Computed values

According to r2SCAN+D4, a V$_\text{Te}$[0] center (site 2 of 2) in Cd$_6$SSe$_3$Te$_2$ (Cm) (24-atom cell, μ$_i$ = μ$_i$(pure element)) (remark: doubtful: it includes the strain energy of another functional's geometry) has a formation enthalpy of 2.83 eV.
At the DFT-HSE06 level, Sc$_2$Cu$_2$Bi(101) surface (P4/mbm) (slab thickness = 8.4 Å) shows a computed bandgap of 0.00 eV.
At the DFT-r2SCAN level, VNbO$_4$ (Pmma) shows a max. atomic spin moment m$_s$ of 1.398 μ_B.
At the WC level, Co$_2$MgAl (I4/mmm) shows a mean density of states in a window of roughly ±0.4 eV centred on E$_F$ of 1.093 states/eV per atom.
According to DFT-HSE06, CaPtZn$_3$(110) surface (Cmcm) (slab thickness = 10.3 Å) has a computed bandgap of 0.00 eV.
According to DFT-PBEsol, a V$_\text{Si}$[0] center (site 2 of 3) in Ca$_2$CoPt$_3$Si$_4$ (P-4m2) (supercell size: 30 atoms) (remark: doubtful) has a net spin magnetic moment per cell of 1.414 μ_B.
At the DFT-r2SCAN level, a V$_\text{Ti}$[0] center (8-fold site) in Ti$_3$TaRu$_2$ (P4/mmm) (supercell size: 24 atoms) shows an avg. 1NN radial relaxation around the defect (+ outward, − inward) of 0.008 Å and a largest displacement magnitude among host-lattice atoms of 0.147 Å.
At the DFT-PBEsol level, ordered K$_{0.75}$Rb$_{0.25}$Cl$_2$F (I4/mmm) (remark: doubtful) shows a hole conductivity effective mass (directional harmonic mean) of 2.120 m0.
At the DFT-HSE06 level, a Br$_\text{Cl}$[0] center in a sheet of ordered BiOCl$_{0.5}$Br$_{0.5}$ (in-plane strain ε$_{xx}$ = ε$_{yy}$ = -2%, 24 atoms per cell) shows an ionization potential of 7.80 eV.
At the DFT (LDA) level, a V$_\text{In}$[0] center in ordered In$_{0.5}$Al$_{0.5}$Sb (P-4m2) (supercell size: 32 atoms) (remark: doubtful) shows a computed largest energy gap near the Fermi level of 0.323 eV.
According to HSE12s, HfNi$_4$Al$_3$ (R-3m) has a mean density of states in a window of roughly ±0.4 eV centred on E$_F$ of 0.380 states/eV per atom.
At the PET-OMAD-S (machine-learned potential) level, a V$_\text{Ag}$[0] center in RhAg$_2$In (P4/mmm) (32-atom cell, μ$_i$ = μ$_i$(pure element)) shows a formation enthalpy of 0.90 eV.
According to r2SCAN+SOC, YNiAl$_5$ (P4/mmm) has a mean density of states in a window of roughly ±0.4 eV centred on E$_F$ of 0.304 states/eV per atom.
At the BLYP level, Mg$_2$RuH$_6$(111) surface (Fm-3m) (slab thickness = 7.6 Å) shows an ionization potential of 4.96 eV.
According to DFT-r2SCAN, Ti6AlSn (P-3m1) has a computed bandgap of 0.00 eV.
At the BEEF-vdW level, B substituting for C in U2RuC2 (I4/mmm) (1 in 10) shows a mean density of states in a window of roughly ±0.4 eV centred on E$_F$ of 1.427 states/eV per atom, a spin polarization near the Fermi level of 35.61 %, a net spin magnetic moment per cell of 5.44 μ_B and a max. atomic spin moment m$_s$ of 0.804 μ_B.
According to DFT-r2SCAN, a Sr$_\text{K}$ center in K$_3$NaFeCl$_6$ (R-3c) (1/12 substitution) has a lattice constant a of 11.94 Å, a c-axis lattice parameter of 13.77 Å, a mean dopant-site bond length (CN = 8) of 3.065 Å and a change in average atomic volume of -0.993 %.
At the PET-MAD-S 1.6 (machine-learned potential) level, Nb3N2 (R-3c) shows a lowest optical phonon frequency at Γ (imaginary shown as negative) of 153.3 cm^-1.
According to DFT-HSE06, ordered HfAs$_{0.5}$P$_{0.5}$ (P6$_3$/mmc) (remark: doubtful: it includes the strain energy of another functional's geometry) has a ΔH$_f$ of -1.36 eV/atom.
According to DFT-r2SCAN, an As$_\text{P}$[0] center (site 2 of 3) in ordered NbAs$_{0.375}$P$_{0.625}$ (Cmm2) (32-atom cell, μ$_i$ = μ$_i$(pure element)) has a formation enthalpy of 0.64 eV.
At the DFT (LDA) level, PdSn4 (P4/nbm) shows a mean density of states in a window of roughly ±0.2 eV centred on E$_F$ of 0.472 states/eV per atom.
At the r2SCAN+SOC level, Pd$_8$ZnIn$_2$(110) surface (C2/m) (slab thickness = 3.9 Å) shows a mean density of states in a window of roughly ±0.2 eV centred on E$_F$ of 0.509 states/eV per atom.
According to DFT-r2SCAN, ordered Mg$_{0.2}$Cd$_{0.8}$S(100) surface (I-4m2) (slab thickness = 8.2 Å) has a specific surface energy of 0.50 J/m2.
At the MACE-MPA-0 (machine-learned potential) level, CaPtGeSi$_2$(100) surface (I4mm) (slab thickness = 12.8 Å) shows a specific surface energy of 0.82 J/m2.
At the DFT-HSE06 level, Ti$_6$In$_2$O(111) surface (Fm-3m) (slab thickness = 9.5 Å) shows a computed bandgap of 0.00 eV.
According to MACE-MPA-0 (machine-learned potential), Cd$_2$GeAs$_4$ (Pnma) has a ΔH$_f$ of -0.09 eV/atom.
According to DFT (LDA), USiS(100) surface (P4/nmm) (slab thickness = 9.3 Å) has a mean density of states in a window of roughly ±0.2 eV centred on E$_F$ of 2.009 states/eV per atom, a spin polarization near the Fermi level of 60.49 % and a max. atomic spin moment m$_s$ of 1.722 μ_B.
According to DFT-HSE06, ordered Mg$_{0.25}$Cd$_{0.75}$S$_{0.5}$Te$_{0.5}$(010) surface (Cm) (slab thickness = 4.3 Å) has a computed E$_g$^dir of 3.200 eV.
According to DFT-r2SCAN, MoNi$_7$ (P-6m2) has a mean density of states in a window of roughly ±0.4 eV centred on E$_F$ of 1.380 states/eV per atom.
At the PBEsol+DMFT level, TiNi$_8$(110) surface (I4/mmm) (slab thickness = 15.8 Å) shows a largest persistent d-electron local moment in the paramagnet of 0.355 μ_B, a max. d-shell μ$_{inst}$ of 1.613 μ_B and a mass enhancement m*/m of 2.010.
At the HSEsol level, Ti$_5$NbAl$_6$(001) surface (Immm) (slab thickness = 5.9 Å) shows a computed bandgap of 0.00 eV.
According to r2SCAN+rVV10, Ca$_2$NH (R-3m) has a computed E$_g$^dir of 2.288 eV.